First-principles data

[PBEsol] hafnium(IV) sulfide, ultrathin sheet (remark: without LO-TO splitting): highest phonon wavenumber at q = 0 (without LO–TO splitting) = 324 cm-1
[PBE] CeOSe (space group F-43m) (remark: without LO-TO splitting): highest phonon wavenumber at q = 0 (without LO–TO splitting) = 204 cm-1